Simulation summary

With r2SCAN+rVV10, we obtain for polar orthorhombic ZrO2 (space group Pca2_1) with 3.12% of the cations replaced by Al and 1.56% of the anions replaced by Cl (0 GPa, Zr31AlO63Cl quasirandom supercell, single configuration) an ECN of Cl of 2.6 and a mean bond length around Cl of 2.395 Å.